First-principles data

Calculations on a Cl atom (bonded to Ti of the surface) of reacted SiH2Cl2 (split into ClH2Si (on O and Ti) and Cl (on Ti)) on clean anatase TiO2(101) (areal coverage of 0.86 per square nanometer) with r2SCAN+rVV10 (remark: other products may be lower) yield a Cl–Ti bond length to the surface of 2.32 Å and a z − z(top heavy atom of the adsorbate-free surface) of 1.6 Å.